When the aqueous cleavage of the Si-C bond of Si(OH)3-CH2CH2SiH3 (a cluster model of SiC or SiCO) by HF2⁻ (3 further explicit waters, etchant at 1 mol/L, direct path with no adduct) is calculated with ωB97M-V/C-PCM//B3LYP-D4 (remark: this method missed its lab check), the Gibbs energy barrier at 25 °C (largest rise from the reactants or any minimum reached first) is 165.2 kJ/mol and the log10 of the Eyring rate per bond in s⁻¹ (25 °C, 1 mol/L of etchant) is -16.1.
When the aqueous cleavage of the Si-F bond of Si(OSiH3)3-F (a cluster model of fluorinated SiO2) by water (helped by F⁻) (associative pathway, 3 additional explicit waters, etchant concentration 1 mol/L) is calculated with LC-ωPBE-D3(BJ)/SMD//B3LYP-D4 (remark: this method missed its lab check), the Gibbs energy barrier at 25 °C (largest rise from the reactants or any minimum reached first, even off the path) is 57.4 kJ/mol and the log10 of the Eyring rate per bond in s⁻¹ (25 °C, 1 mol/L of etchant) is 2.7.
When splitting of Si(CH3)3–OSiH3 (a cluster mimicking low-k organosilica) at the Si–O bond by HF under aqueous conditions (associative pathway, 3 additional explicit waters, etchant concentration 1 mol/L) is calculated with ωB97M-V/C-PCM//B3LYP-D4 (remark: this method missed its lab check), the Gibbs energy barrier at 25 °C (largest rise from the reactants or any minimum reached first) is 121.8 kJ/mol and the log10 of the Eyring rate per bond in s⁻¹ (25 °C, 1 mol/L of etchant) is -8.5.
We ran ωB97M-V/C-PCM//B3LYP-D4 on aqueous Ge–H oxidation of Ge, modeled by the cluster GeH(GeH3)2-H, with HO2⁻ as the oxidizing agent (single-step oxidation in 1 M etchant, 4 extra water molecules treated explicitly) (remark: this method missed its lab check; B3LYP-D4 and ωB97M-V disagree, so the saddle may be misplaced; probably too high, as this functional overestimates saddles with a long O-O bond; ωB97M-V's barriers for Ge and SiGe are far above those from measured etch rates) and found that its Gibbs energy barrier at 25 °C (largest rise from the reactants or any minimum reached first) is 143.7 kJ/mol and its log10 of the Eyring rate per bond in s⁻¹ (25 °C, 1 mol/L of etchant) is -12.4.
When the aqueous cleavage of the Si-N bond of Si(NH2)2F-NHSiH3 (a cluster model of silicon nitride) by water (3 further explicit waters, in pure water, associative path) is calculated with ωB97M-V/SMD//B3LYP-D4 (remark: this method missed its lab check; ωB97M-V's Si-N barriers are far below those from measured etch rates), the Gibbs energy barrier at 25 °C (largest rise from the reactants or any minimum reached first) is 64.3 kJ/mol and the log10 of the Eyring rate per bond in s⁻¹ (25 °C, in pure water) is 1.5.
We ran r2SCAN-D4/SMD//B3LYP-D4 on the aqueous cleavage of the Si-O bond of Si(OH)3-OAs(OH)2 (a cluster model of arsenic-doped oxide) by water (pure water, 3 explicit water molecules added, associative alternative to the lowest pathway identified) (remark: this method missed its lab check) and found that its Gibbs energy barrier at 25 °C (largest rise from the reactants or any minimum reached first) is 71.7 kJ/mol.
When the solution-phase oxidation by ClO⁻ of the Si–Si linkage in SiH(SiH3)2–SiH3 (a cluster mimicking silicon, with water as solvent) (single-step oxidation in 1 M etchant, 3 extra water molecules treated explicitly) is calculated with DLPNO-CCSD(T)/CBS//B3LYP-D4 plus ωB97M-V/SMD solvation (remark: this method missed its lab check), the Gibbs energy barrier at 25 °C (largest rise from the reactants or any minimum reached first) is 56.3 kJ/mol and the log10 of the Eyring rate per bond in s⁻¹ (25 °C, 1 mol/L of etchant) is 2.9.
We ran r2SCAN-D4/SMD//B3LYP-D4 on the aqueous cleavage of the Si-N bond of Si(NH2)3-N(CH3)2 (a cluster model of SiCN) by acid hydrolysis with H3O⁺ (3 further explicit waters, etchant at 1 mol/L, an alternative to the lowest path found, associative path) (remark: this method missed its lab check; ωB97M-V's Si-N barriers are far below those from measured etch rates) and found that its Gibbs energy barrier at 25 °C (largest rise from the reactants or any minimum reached first) is 37.2 kJ/mol.
We ran r2SCAN-D4/SMD//B3LYP-D4 on the aqueous cleavage of the Si-O bond of Si(OH)F2-OSiH3 (a cluster model of SiO2) by water (3 further explicit waters, in pure water, associative path) (remark: this method missed its lab check) and found that its Gibbs energy barrier at 25 °C (largest rise from the reactants or any minimum reached first) is 37.7 kJ/mol and its log10 of the Eyring rate per bond in s⁻¹ (25 °C, in pure water) is 6.2.
When the aqueous cleavage of the Si-O bond of Si(OH)2-O in the ring Si(OH)2O(SiH2O)3 (a cluster model of SiO2) by water (helped by H3PO4) (3 further explicit waters, etchant at 1 mol/L, associative path) is calculated with ωB97M-V/C-PCM//B3LYP-D4 (remark: this method missed its lab check), the Gibbs energy barrier at 25 °C (largest rise from the reactants or any minimum reached first) is 105.3 kJ/mol and the log10 of the Eyring rate per bond in s⁻¹ (25 °C, 1 mol/L of etchant) is -5.7.
When the wet-etch step in which aqueous F⁻ breaks the Si-H bond on silicon (modeled as the cluster Si(SiH3)2(OH)-H) (associative pathway, 3 additional explicit waters, etchant concentration 1 mol/L) is calculated with PBE0-D3(BJ)/SMD//B3LYP-D4 (remark: this method missed its lab check), the Gibbs energy barrier at 25 °C (largest rise from the reactants or any minimum reached first) is 77.3 kJ/mol and the log10 of the Eyring rate per bond in s⁻¹ (25 °C, 1 mol/L of etchant) is -0.8.
When the Si(OH)3-N(SiH3)2 + H3O⁺ acid hydrolysis reaction in water (Si–N cleavage, silicon nitride cluster model) (associative pathway, 3 additional explicit waters, etchant concentration 1 mol/L) is calculated with LC-ωPBE-D3(BJ)/SMD//B3LYP-D4 (remark: this method missed its lab check; ωB97M-V's Si-N barriers are far below those from measured etch rates), the Gibbs energy barrier at 25 °C (largest rise from the reactants or any minimum reached first) is 74.6 kJ/mol and the log10 of the Eyring rate per bond in s⁻¹ (25 °C, 1 mol/L of etchant) is -0.3.
We ran LC-ωPBE-D3(BJ)/SMD//B3LYP-D4 on the aqueous cleavage of the Ga-N bond of Ga(OH)2(H2O)-NHGa(OH)2(H2O) (a cluster model of GaN) by oxalic acid (microsolvated by 3 extra waters, 1 mol/L etchant, metal binds the entering ligand first) (remark: this method missed its lab check; rough, as its top isn't a saddle; the metal has fewer neighbors than in many solids, so may react far more easily than its film; the metal may hold too few waters; ωB97M-V's barriers on metals are below measured ones; forms with a further bridge, which can be much lower, were left out) and found that its Gibbs energy barrier at 25 °C (largest rise from the reactants or any minimum reached first) is 67.3 kJ/mol and its log10 of the Eyring rate per bond in s⁻¹ (25 °C, 1 mol/L of etchant) is 1.0.
When the aqueous-phase scission of the Si-O linkage by F⁻ in the Si(CH3)(OH)2-OSi(OH)3 cluster representing a low-κ organosilicate dielectric (associative pathway, 3 additional explicit waters, etchant concentration 1 mol/L) is calculated with r2SCAN-D4/SMD//B3LYP-D4 (remark: this method missed its lab check), the Gibbs energy barrier at 25 °C (largest rise from the reactants or any minimum reached first) is 63.4 kJ/mol and the log10 of the Eyring rate per bond in s⁻¹ (25 °C, 1 mol/L of etchant) is 1.7.
We ran ωB97M-V/C-PCM//B3LYP-D4 on the wet chemical oxidation of the Si-Ge bond in SiGe (cluster model Si(GeH3)(OH)2-GeH3) by aqueous HOCl (stepwise oxidation mechanism, 3 additional explicit waters, etchant concentration 1 mol/L) (remark: this method missed its lab check; ωB97M-V's barriers for Ge and SiGe are far above those from measured etch rates) and found that its Gibbs energy barrier at 25 °C (largest rise from the reactants or any minimum reached first) is 95.4 kJ/mol and its log10 of the Eyring rate per bond in s⁻¹ (25 °C, 1 mol/L of etchant) is -3.9.
When the oxidation of the Si-Si bond in the silicon cluster model SiH2(OH)-SiH3 by H2O2 in aqueous solution (stepwise oxidation mechanism, 3 additional explicit waters, etchant concentration 1 mol/L) is calculated with DLPNO-CCSD(T)/CBS//B3LYP-D4 plus ωB97M-V/SMD solvation (remark: this method missed its lab check), the Gibbs energy barrier at 25 °C (largest rise from the reactants or any minimum reached first) is 91.3 kJ/mol and the log10 of the Eyring rate per bond in s⁻¹ (25 °C, 1 mol/L of etchant) is -3.2.